DFT results

Calculations on Al in place of one Si atom 0.7 Å below the Si/Ti-terminated TiSi(210) surface (axes b < c < a) with r²SCAN+rVV10 on rescaled rev-vdW-DF2 geometries (remark: the same calculation in rev-vdW-DF2 missed its lab check on pure metals) yield an energy to replace one silicon atom with aluminum using the elemental solids as reservoirs of 1.09 eV and a segregation energy E<sub>seg</sub> with respect to the same type of site at a depth of 5.0 Å (negative if this site is favoured) of 0.13 eV.
Calculations on substitutional W at the Al site 4.3 Å below the Al/Rh-terminated RhAl(110) surface with BEEF-vdW on rescaled rev-vdW-DF2 geometries (remark: the same calculation in rev-vdW-DF2 missed its lab check on pure metals) yield an energy to replace one aluminum atom with tungsten using the elemental solids as reservoirs of 3.39 eV.
With r²SCAN+rVV10 on rescaled rev-vdW-DF2 geometries, we obtain for Ga-substituted Pd(111) (one host atom replaced in the top layer) (remark: the same calculation in rev-vdW-DF2 missed its lab check on pure metals) a ΔE for host + GaH<sub>3</sub>(g) → host with Ga in place of one Pd + 3/2 H<sub>2</sub>(g) + Pd(s) of -3.87 eV and a segregation energy E<sub>seg</sub> with respect to the same type of site at a depth of 4.5 Å (negative if this site is favoured) of -0.11 eV.
Calculations on Ni in place of one Al atom in the top plane of the Al/Ir-terminated IrAl(110) surface with RPBE on rescaled rev-vdW-DF2 geometries (remark: the same calculation in rev-vdW-DF2 missed its lab check on pure metals) yield an E<sub>sub</sub> (Ni replacing Al, vs. solid Al and FM solid Ni) of 2.28 eV and a segregation energy E<sub>seg</sub> with respect to the same type of site at a depth of 4.4 Å (negative if this site is favoured) of 0.01 eV.